First-principles data

Task: estimate the MS-B86bl result for a manganese atom occupying a cobalt lattice site in tetragonal Al4 Co1 Ni2 Pt1 in No. 99 (substituted fraction x = 1/4) (remark: doubtful: it includes the strain energy of another functional's geometry).
Answer: ΔE_sub 0.83 eV